Within DFT-PBEsol, a single Fe adatom on β-Si3N4(10-10) with 4.5 NH2 and 4.5 NH per nm² (without surface reaction) (remark: the same calculation in r2SCAN+rVV10 missed its lab check; may include a change of the surface itself; rests on an intact structure that is metastable against reacting with the surface) is found to have an adatom adsorption energy vs. free atom, sign chosen so that positive means bound of 1.18 eV.